| Crystal | Space group | Case | Method | Result |
|---|---|---|---|---|
| GeSn3S6Te2 | P3m1 | [11-20]–[1-100] shear strain: +3.38% | rev-vdW-DF2 | strain energy per atom 1.582 meV atom⁻¹; tangential stress 0.649 GPa |
| CeCoGeH | P4/nmm | (110) plane strained biaxially by -2.4% | PBEsol | strain energy per atom 12.03 meV atom⁻¹; average in-plane stress (σ_xx + σ_yy)/2 (tensile > 0) -5.506 GPa |